{"compound": "La5CSb3", "space_group": "P63/mcm", "system": "(11-21) surface", "method": "DFT-r2SCAN", "surface energy per unit area [J/m^2]": 0.9}
{"compound": "Sc15Ru8OsPt7Si", "space_group": "Cm", "system": "(001) surface", "method": "DFT-PBEsol", "surface energy per unit area [J/m^2]": 1.9}
{"compound": "Pb2Ru2O7", "space_group": "Fd-3m", "system": "(210) surface", "method": "DFT-r2SCAN", "remark": "perhaps lowered by a distortion", "surface energy per unit area [J/m^2]": 0.8}
{"compound": "Ru2GeSi", "space_group": "P21", "system": "(100) surface", "method": "DFT-r2SCAN", "surface energy per unit area [J/m^2]": 1.7}
{"compound": "Ti3GeO8", "space_group": "C222", "system": "(110) surface", "method": "DFT-r2SCAN", "surface energy per unit area [J/m^2]": 1.0}
{"compound": "NaNi2CoO6", "space_group": "Cm", "system": "(001) surface, no spin", "method": "r2SCAN+U+rVV10", "remark": "may be polar", "surface energy per unit area [J/m^2]": 1.1}
{"compound": "PbPtSnO6", "space_group": "P42nm", "system": "(110) surface", "method": "r2SCAN+rVV10", "surface energy per unit area [J/m^2]": 1.4}
{"compound": "Cs2CrO4", "space_group": "Pnma", "system": "(111) surface, no spin", "method": "r2SCAN+U", "surface energy per unit area [J/m^2]": 0.3}
{"compound": "Y3Zr2Sn2Ge", "space_group": "Cmcm", "system": "(110) surface", "method": "DFT-r2SCAN", "surface energy per unit area [J/m^2]": 1.3}
{"compound": "Ni4TiO6", "space_group": "Fddd", "system": "(101) surface", "method": "r2SCAN+U", "surface energy per unit area [J/m^2]": 1.2}
{"compound": "Sc2FeRu2Al", "space_group": "Cmcm", "system": "(101) surface", "method": "DFT-r2SCAN", "surface energy per unit area [J/m^2]": 2.0}
{"compound": "Au5Bi2Sb4", "space_group": "P-3m1", "system": "(10-10) surface", "method": "DFT (LDA)", "surface energy per unit area [J/m^2]": 0.6}
{"compound": "Zr2CdO", "space_group": "P63/mmc", "system": "(10-12) surface", "method": "DFT-r2SCAN", "surface energy per unit area [J/m^2]": 1.3}
{"compound": "KNbTeO6", "space_group": "Ima2", "system": "(110) surface", "method": "DFT-r2SCAN", "surface energy per unit area [J/m^2]": 0.9}
{"compound": "Zr6O2N", "space_group": "P-31m", "system": "(0001) surface", "method": "DFT-r2SCAN", "surface energy per unit area [J/m^2]": 1.7}
{"compound": "Sc2Nb2N5H", "space_group": "C2", "system": "(10-1) surface", "method": "DFT-r2SCAN", "surface energy per unit area [J/m^2]": 1.4}
{"compound": "Y2Be2O5", "space_group": "C2/c", "system": "(11-2) surface", "method": "DFT-r2SCAN", "remark": "may be polar", "surface energy per unit area [J/m^2]": 1.5}
{"compound": "Cd2Pb3Bi", "space_group": "I41/amd", "system": "(118) surface", "method": "DFT-r2SCAN", "surface energy per unit area [J/m^2]": 0.3}
{"compound": "CsCl-type IrGa", "space_group": "Pm-3m", "system": "(110) surface", "method": "DFT-r2SCAN", "surface energy per unit area [J/m^2]": 1.2}
{"compound": "Li2BeSiO4", "space_group": "I-42m", "system": "(110) surface", "method": "r2SCAN+rVV10", "remark": "may be polar", "surface energy per unit area [J/m^2]": 2.8}
{"compound": "Ba9Ca3La4Fe8O30", "space_group": "P1", "system": "(101) surface", "method": "r2SCAN+U", "surface energy per unit area [J/m^2]": 1.0}
{"compound": "CuHfRuNb7O21", "space_group": "P1", "system": "(010) surface", "method": "DFT-r2SCAN", "surface energy per unit area [J/m^2]": 1.1}
{"compound": "Mg4SnTaN6", "space_group": "C2", "system": "(131) surface", "method": "DFT-r2SCAN", "surface energy per unit area [J/m^2]": 1.1}
{"compound": "Ba16HfOsW6O40", "space_group": "P1", "system": "(111) surface", "method": "DFT-r2SCAN", "surface energy per unit area [J/m^2]": 0.6}
{"compound": "NaPd2Pt6Si6", "space_group": "Cmm2", "system": "(021) surface", "method": "DFT-r2SCAN", "surface energy per unit area [J/m^2]": 1.1}
{"compound": "Sr3MgZnAs2Se2", "space_group": "R3m", "system": "(11-20) surface", "method": "r2SCAN+rVV10", "surface energy per unit area [J/m^2]": 0.9}
{"compound": "LaNiZn", "space_group": "P-62m", "system": "(10-12) surface, no spin", "method": "DFT-PBEsol", "surface energy per unit area [J/m^2]": 1.1}
{"compound": "La3TaSeS6", "space_group": "P63", "system": "(10-11) surface", "method": "DFT-r2SCAN", "surface energy per unit area [J/m^2]": 0.5}
{"compound": "orthorhombic PtSi", "space_group": "Pnma", "system": "(111) surface", "method": "DFT-r2SCAN", "surface energy per unit area [J/m^2]": 1.4}
{"compound": "Fe5Co4", "space_group": "I4/mmm", "system": "(112) surface", "method": "DFT-r2SCAN", "surface energy per unit area [J/m^2]": 2.8}
{"compound": "LiAg3Ta4O12", "space_group": "R3c", "system": "(10-10) surface", "method": "DFT-r2SCAN", "surface energy per unit area [J/m^2]": 1.0}
{"compound": "Ti3Al", "space_group": "I4/mmm", "system": "(001) surface", "method": "DFT-r2SCAN", "surface energy per unit area [J/m^2]": 1.9}